{"formula": "bixbyite In2O3", "case": "Mg-Mg pair (Mg_In–Mg_In), charge -1, spin 1/2, on the In site with 6 O at a mean 2.18 Å and the In site with 6 O at a mean 2.19 Å, about C1 symmetry, nucleus: In with 5 O at 2.11 to 2.20 Å, 2.56 Å from the atom with the most spin", "xc": "r2SCAN on HSE06 geometries", "remark": "this charge is never the stable one; the isotropic part lacks core polarization", "Fermi contact hyperfine parameter a of ¹¹⁵In [MHz]": -221, "anisotropic ¹¹⁵In hyperfine interaction constant b (A∥ = a + 2b) [MHz]": 0.98}